We ran rSCAN on CsNa2VSe4 in I-42m, #121 (remark: doubtful: it includes the strain energy of another functional's geometry) and found that its ΔEf is -1.13 eV/atom.
We ran mBEEF on Nb4Ga3 in P6/mmm, #191 and found that its electronic density of states near the Fermi level (within about 0.2 eV) is 0.769 states/eV per atom.